crystal	case	functional	remark	(+1/0) CTL referenced to the VBM of β-Ga2O3 [eV]
oxygen vacancy close to the interface between amorphous Al2O3 and (-201) β-Ga2O3	4.4 Å deep in the a-Al2O3 layer measured from interface 2, bonded to 3 Al	TASK	one site in one model; one charge is only metastable; the same calculation in HSE06 missed its lab check	4.23